DFT results

According to HSE, Mn substituting for Zr in ZrGeO4 in C2/c (1 in 4) (remark: doubtful: it includes the strain energy of another functional's geometry) has a ΔE_sub of 8.6 eV.

According to PET-OMat-S (machine-learned potential), Mo substituting for Sc (15-fold site) in Sc5Si3 in P63/mcm (1 in 20) has a ΔE_sub of 1.4 eV.

According to r²SCAN+SOC, the point defect Ge_Ga (site 2 of 2) in Ga4Al3Sb7 in R3, rhombohedral (1 out of 8) (remark: doubtful: it includes the strain energy of another functional's geometry) has a ΔE_sub of 1.4 eV.

According to HSE, the point defect Pd_Ge in A15 Mo3Ge (1 out of 8) has a ΔE_sub of 0.9 eV.